DFT results

[PBE0-D3(BJ)] gas-phase reaction Zr(NEtMe)4 + H2S → Zr(NEtMe)3(SH) + HNEtMe (remark: not checked against measurements): reaction enthalpy at 298 K = -53.1 kJ/mol, ΔS of reaction at T = 298 K and p = 1 bar = 27 J/(mol K)
[ωB97M(2)//PBE0-D3(BJ)] gas-phase reaction Al(N(CH3)2)2(CH3) → Al(N(CH3)2)(CH3N)(CH3) + CH3 (remark: not checked against measurements): reaction enthalpy at 298 K = 367.8 kJ/mol
[ωB97M-V//ωB97X-D3(BJ)] gas-phase reaction MoO2Br2 + C6H5OH → MoO(OC6H5)(OH)Br2, second reactant: a molecular model of a phenolic hydroxyl; surface modeled: an oxidised carbon mask, or a resist (remark: not checked against measurements): enthalpy of reaction at 298 K = -17.9 kJ/mol, reaction Gibbs free energy (T = 100 °C, p = 1 bar) = 47.8 kJ/mol, reaction Gibbs free energy (T = 200 °C, p = 1 bar) = 66.5 kJ/mol, reaction Gibbs free energy (T = 300 °C, p = 1 bar) = 85.0 kJ/mol, reaction Gibbs free energy (T = 400 °C, p = 1 bar) = 103.5 kJ/mol
[PW6B95-D3(BJ)//ωB97X-D3(BJ)] reaction of Zn(CH3)2 with HCOOH to form Zn(HCOO)(CH3) and CH4 in the gas phase: enthalpy of reaction at 298 K = -126.4 kJ/mol